Simulation summary

compound  symmetry  theory  result
GaGeMn  #129  r2SCAN meta-GGA  mean Mn on-site force constant 111 N/m; mean Ga on-site force constant 86 N/m; mean Ge on-site force constant 113 N/m
yttrium triformate  #160  r2SCAN meta-GGA  mean Y on-site force constant 192 N/m; mean H on-site force constant 228 N/m; mean C on-site force constant 940 N/m; mean O on-site force constant 428 N/m
half-Heusler PtSnZr  -  r2SCAN meta-GGA  mean Zr on-site force constant 191 N/m; mean Pt on-site force constant 184 N/m; mean Sn on-site force constant 163 N/m
Ca3ZrSi2O9  P21/c  r2SCAN meta-GGA  mean Ca on-site force constant 127 N/m; mean Zr on-site force constant 368 N/m; mean Si on-site force constant 763 N/m; mean O on-site force constant 273 N/m
B2CuO6Sr2  #12  r2SCAN meta-GGA  mean Sr on-site force constant 114 N/m; mean Cu on-site force constant 238 N/m; mean B on-site force constant 610 N/m; mean O on-site force constant 302 N/m
MoO6SbSr  #163  r2SCAN+U  mean Sr on-site force constant 81 N/m; mean Mo on-site force constant 523 N/m; mean Sb on-site force constant 579 N/m; mean O on-site force constant 213 N/m
AlNi2Tb2  #71  r2SCAN meta-GGA  mean Tb on-site force constant 91 N/m; mean Ni on-site force constant 69 N/m; mean Al on-site force constant 108 N/m
Ba3O6RhY  #167  r2SCAN meta-GGA  mean Ba on-site force constant 109 N/m; mean Y on-site force constant 269 N/m; mean Rh on-site force constant 427 N/m; mean O on-site force constant 139 N/m
6H-perovskite Ba3HoO9Ru2  -  r2SCAN meta-GGA  mean Ba on-site force constant 78 N/m; mean Ho on-site force constant 266 N/m; mean Ru on-site force constant 561 N/m; mean O on-site force constant 171 N/m
K4GeO4  P-1  r2SCAN meta-GGA  mean K on-site force constant 50 N/m; mean Ge on-site force constant 552 N/m; mean O on-site force constant 177 N/m
beryllium monoxide  #176  r2SCAN meta-GGA  mean Be on-site force constant 280 N/m; mean O on-site force constant 330 N/m
C8H8Cl2N4Zn  #68  r2SCAN+rVV10  mean Zn on-site force constant 104 N/m; mean C on-site force constant 825 N/m; mean N on-site force constant 643 N/m; mean H on-site force constant 233 N/m; mean Cl on-site force constant 49 N/m
cubic perovskite barium ruthenium trioxide  -  r2SCAN meta-GGA  mean Ba on-site force constant 116 N/m; mean Ru on-site force constant 349 N/m; mean O on-site force constant 133 N/m
B6GaO18ScSr6  #148  r2SCAN meta-GGA  mean Sr on-site force constant 121 N/m; mean Sc on-site force constant 238 N/m; mean Ga on-site force constant 281 N/m; mean B on-site force constant 616 N/m; mean O on-site force constant 305 N/m
monoclinic CuF2  P21/c  r2SCAN meta-GGA  mean Cu on-site force constant 238 N/m; mean F on-site force constant 123 N/m
Al2CaO7Sb2  #155  r2SCAN meta-GGA  mean Ca on-site force constant 91 N/m; mean Al on-site force constant 457 N/m; mean Sb on-site force constant 373 N/m; mean O on-site force constant 246 N/m
N2S3Sm4  #12  r2SCAN meta-GGA  mean Sm on-site force constant 182 N/m; mean N on-site force constant 189 N/m; mean S on-site force constant 100 N/m
cupric tungstate  #2  r2SCAN meta-GGA  mean Cu on-site force constant 218 N/m; mean W on-site force constant 768 N/m; mean O on-site force constant 268 N/m
InO6Y3  #148  r2SCAN meta-GGA  mean Y on-site force constant 250 N/m; mean In on-site force constant 273 N/m; mean O on-site force constant 167 N/m
NaGdMgWO6  P21  r2SCAN meta-GGA  mean Na on-site force constant 51 N/m; mean Gd on-site force constant 217 N/m; mean Mg on-site force constant 167 N/m; mean W on-site force constant 704 N/m; mean O on-site force constant 225 N/m
F5FeNa2  #15  r2SCAN+U  mean Na on-site force constant 62 N/m; mean Fe on-site force constant 346 N/m; mean F on-site force constant 111 N/m
Cr2MnO8  #147  r2SCAN+U+rVV10  mean Mn on-site force constant 403 N/m; mean Cr on-site force constant 925 N/m; mean O on-site force constant 276 N/m
Li2MnSnS4  Pc  r2SCAN meta-GGA  mean Li on-site force constant 44 N/m; mean Mn on-site force constant 112 N/m; mean Sn on-site force constant 238 N/m; mean S on-site force constant 122 N/m
ordered MoTe1.5Se0.5  #187  r2SCAN+rVV10  mean Mo on-site force constant 282 N/m; mean Te on-site force constant 168 N/m; mean Se on-site force constant 160 N/m